Compound & Case & Method & Remark & Result \\
\hline
reaction MoCp2Cl2* → MoCpCl2* + (Cp)* on Mo(110) precovered with 1.7 (Cp) per nm² & supercell area of 1.75 nm² & r2SCAN+rVV10//rev-vdW-DF2 & the same calculation in rev-vdW-DF2 missed its lab check on clean surfaces' barriers; an adsorbed state may be short-lived; the path may rise further; only an estimate, as no saddle converged & reaction barrier measured from the adsorbed reactant 0.68 eV \\
reaction C$_6$H$_6$* → CHCHCHCHCHCH* on the (100) surface of rhodium & - & r2SCAN+rVV10//rev-vdW-DF2 & the same calculation in rev-vdW-DF2 missed its lab check & reaction barrier measured from the adsorbed reactant 1.61 eV; apparent activation energy relative to the gas-phase reactant -1.75 eV \\
the reaction Ir(cod)(Cp)* → Ir(Cp)* + cod* on Ir(111) precovered with 5.6 NH per nm² & 1.61 nm² cell, cod: 1,5-cyclooctadiene & r2SCAN+rVV10//rev-vdW-DF2 & the same calculation in rev-vdW-DF2 missed its lab check on clean surfaces' barriers; the layer has a lower arrangement that the search missed; the search may have missed a lower arrangement of the layer; DFT didn't follow the whole path & reaction barrier measured from the adsorbed reactant 2.34 eV; apparent activation energy relative to the gas-phase reactant 1.07 eV \\
dissociation of adsorbed Ru(dmbd)(CO)$_3$ into adsorbed Ru(CO)$_3$ and adsorbed dmbd on Ru(10$\bar{1}$5) carrying 5.9 preadsorbed NH per nm² & 1.69 nm² cell, dmbd: 2,3-dimethylbutadiene & rev-vdW-DF2 & this method missed its lab check on clean surfaces' barriers; the layer rearranges into a higher form than its reference, and a lower one may exist; an adsorbed state may be short-lived; the search may have missed a lower arrangement of the layer & reaction barrier measured from the adsorbed reactant 0.78 eV \\